LAK run on In5GaTe5Se, sheet (remark: doubtful: it includes the strain energy of another functional's geometry) finished: alloy formation energy referenced to the corresponding In5GaSe6 and In5GaTe6 sheets = 16.48 meV atom⁻¹